r²SCAN predicts that the (11-20) surface of ThHg2 in P63/mmc (9.7 Å film) has a surface energy γ of 1.17 J m-2.
SevenNet-l3i5 (machine-learned potential) predicts that the (110) surface plane of indium(III) phosphide (4.2 Å film) has a surface energy γ of 0.48 J m-2. Experimentally, it has a surface energy of 0.86 J/m² (single crystal, (110) face, indentation bend fracture).
PET-OMat-S (machine-learned potential) gives the (10-10) surface of NiAs-type NiBi in P63/mmc (10.7 Å film) a surface energy γ of 0.77 J m-2.
GGA-PBEsol gives the (10-10) surface of Li2ZrF6 in P-31m (17.2 Å film) a surface energy γ of 0.28 J m-2.
GGA-PBE gives the (010) surface of HfSnO4 in Cmmm (6.9 Å film) a surface energy γ of 0.91 J m-2.
LDA (VWN) gives the (110) surface of RuCoAl2 in P4/mmm (4.1 Å film) (remark: doubtful: it includes the strain energy of another functional's geometry) a surface energy γ of 2.71 J m-2.
GGA-PBE predicts that the (100) surface plane of WGeSi in #107 (6.5 Å film) has a surface energy γ of 2.26 J m-2.
GGA-PBE gives the (11-20) surface plane of GeSi4C in #156 (3.6 Å film) (remark: doubtful: it includes the strain energy of another functional's geometry) a surface energy γ of 0.82 J m-2.
GGA-PBEsol gives the (11-20) surface plane of CuPt-ordered InSb0.5As0.5 in #160 (8.9 Å film) a surface energy γ of 0.44 J m-2.
MACE-MPA-0 (machine-learned potential) gives the (010) surface of RuRhCoAl3 in Amm2 (4.1 Å film) a surface energy γ of 2.18 J m-2.
PET-OMAD-S (machine-learned potential) gives the (11-20) surface of In2NP in P3m1 (9.5 Å film) a surface energy γ of 0.46 J m-2.
vdW-DF-C09 predicts that the (001) surface of C54 TiSi2 in Fddd (10.6 Å film) (remark: doubtful: it includes the strain energy of another functional's geometry) has a surface energy γ of 2.37 J m-2.